{"compound": "MoTe2", "space_group": "P-6m2, No. 187", "system": "molybdenum-site rhenium (ReMo), site 2h at 1/3 2/3 0.32", "method": "r²SCAN+rVV10 with HSE06 band edges", "unpaired electrons (charge +1)": 0.00, "unpaired electrons (charge 0)": 1, "unpaired electrons (charge -1)": 0.00}
{"compound": "La3Pd2CuIn3", "space_group": "P-62m, No. 189", "system": "(10-10)-oriented surface, outermost layer La, subsurface Pd", "method": "r²SCAN", "outer atoms move out from slab middle (La) [Å]": -0.21}